| Compound | Case | Functional | Remark | Result |
|---|---|---|---|---|
| amorphous SiO2 with 4.1 OH per nm² | reaction O-H* + HfCp2Cl2 → O-Hf(C5H5)Cl2* + CpH (HfCp2Cl2 = dichlorobis(cyclopentadienyl)hafnium) at a full inhibitor layer of bis(dimethylamino)dimethylsilane (bound by SiMe2(NMe2)2 + H* → SiC4H12N* + C2H7N; 2.1 per nm²), less one molecule per cell,, 1.45 nm² cell | HSE06-D3(BJ)//r²SCAN+rVV10 | not checked against measurements; one patch of a glass that a learned potential made; the reference layer relaxed to a lower form; the slab has a lower form | apparent barrier (transition state vs. separated reactants) 0.63 eV; activation barrier from the adsorbed state 1.62 eV; inhibitor-induced shift in transition-state energy (inhibited minus uninhibited surface, each at its best site) 0.51 eV; energy of the adsorbed products relative to the separated reactants -1.02 eV; reaction energy between isolated reactants and isolated products -0.53 eV |
| pristine Ru(0001) | reaction [C4H9S]* + HfCp2Cl2 → Cl* + [C4H9S]Hf(C5H5)2Cl (HfCp2Cl2 = dichlorobis(cyclopentadienyl)hafnium) at a full inhibitor layer of butanethiol (bound by BuSH → C4H9S* + ½ H2; 5.7 per nm²), less one molecule per cell,, 1.57 nm² cell | optB88-vdW//r²SCAN+rVV10 | not checked against measurements; a higher saddle may lie on the way; from a constrained structure, not a true saddle | apparent barrier (transition state vs. separated reactants) 2.43 eV; activation barrier from the adsorbed state 3.25 eV |